DFT results

DFT-r2SCAN predicts that MoGaGe in Pnma has a volume of 16 A^3/atom.
DFT-r2SCAN gives Zr3Ge in I-4 an average vacancy-set energy of 2.44 eV.
r2SCAN+rVV10 gives Co4GaGeAs2 in Pm an incompressibility of 159 GPa.
DFT-r2SCAN predicts that NaTa2N3 in R3m has a magnetic moment per atom of 0.0 μB per atom.
DFT-r2SCAN predicts that Ti3Ga2N2 in P63/mmc has a volume of 13 A^3/atom.
DFT-HSE06 gives Ca4Mg5V6O24 in I4122 a magnetic moment per atom of 0.0 μB per atom.
DFT-r2SCAN gives InGa3Ge2S2 in Pc a magnetic moment per atom of 0.0 μB per atom.
DFT-r2SCAN predicts that a (001)-oriented surface of MgNiSi in P4/nmm (slab: large) has a r²SCAN adsorption energy of H of -0.37 eV, a ΔE_ads(CO) at the r²SCAN level of -0.96 eV and a r2SCAN adsorption energy of H relative to that of CO of 0.59 eV.
DFT-r2SCAN predicts that WRe2C2 in P63/mmc has an incompressibility of 416 GPa.
DFT-r2SCAN gives Ba4NiPt3Si4 in R3 a shear modulus of 32 GPa and a tensile modulus of 83 GPa.
DFT-r2SCAN gives Ca6SnTe7F42 in R3 a volume of 18 A^3/atom.
DFT-r2SCAN predicts that NbRe2C2 in R-3m has a mass per unit volume of 14.13 g/cm^3, a cohesive energy of the solid of 7.43 eV/atom and a density of states at the Fermi level of 0.318 per eV per atom.
DFT-HSE06 predicts that CuAlSi2TeS5 in P2 has a theoretical band-gap energy of 2.3 eV.
HSE06 with spin-orbit coupling where it matters, averaged at 300 K, over all directions gives ZnBeS2 in Pmc21 an average hole effective mass (HSE06) of 0.74 m_e.
DFT-r2SCAN predicts that CsAg2Te2 in P4/nmm has a ΔE_ads(HCOO) at the r²SCAN level of -1.02 eV.
r2SCAN+rVV10 gives Cs3ScBr6 in R-3c a shear modulus of 5 GPa and a tensile modulus of 13 GPa.